First-principles data

1. Y4As3Sb [Cmmm, no. 65], sulfur-for-arsenic substitution (SAs) (site 1 of 2), substitution level 1/12: r2SCAN density of states within about 0.4 eV of the Fermi level 0.120 states/eV per atom
2. ZnGa2SnN4 [Pmm2, no. 25]: LDA computed gap between filled and empty levels 0.093 eV
3. CuCoSnS4 [Imma, no. 74], antimony-for-cobalt substitution (SbCo), substitution level 1/4: HSE06 (remark: doubtful: the moment doesn't fit the electron count, so bands are partly filled on this k-mesh) computed gap between filled and empty levels 0.000 eV, net spin moment of the cell 0.500 μB, largest spin moment on one atom 0.818 μB
4. Co2Se3, (0001) film, thickness ~10 Å, Cr replacing the outermost Co atoms: r2SCAN net moment 0.3 μB/atom
5. Rb2MgFeH6 [P-3m1], (11-20) surface, 11.9 Å film: HSE12s computed smallest direct gap 2.885 eV
6. In4Al2N5As [Cm, no. 8], zinc-for-aluminum substitution (ZnAl) (4-fold site), substitution level 1/6: PBEsol density of states within about 0.4 eV of the Fermi level 0.042 states/eV per atom
7. Cs2IrFCl5 [I4mm], (100) surface, 14.2 Å film: HSE06 computed band gap 1.2 eV
8. Nb7Ru [I4/mmm]: GAM (remark: doubtful: it includes the strain energy of another functional's geometry) energy of formation -0.1 eV/atom